Sr2ReN3 (strontium rhenium nitride) in C2/c, no. 15
functional: r²SCAN
bulk modulus: 108 GPa

HfZr3O in R-3, (11-20) surface
functional: r²SCAN
surface energy: 1.9 J/m2

(0 1 1) potassium trithiotellurite surface in P21/c, no. 14
functional: r²SCAN+rVV10
surface energy: 0.2 J/m2

CaZnGe in P63/mmc
functional: r²SCAN
volume: 22 Å³/atom